Simulation summary

According to PET-OMAD-S (machine-learned potential), orthorhombic SrSn2Se3 in Pmc2_1, No. 26 has a bulk modulus of 39 GPa.
At the r2SCAN level, Rh3Co7 in Amm2 shows a bulk modulus of 233 GPa.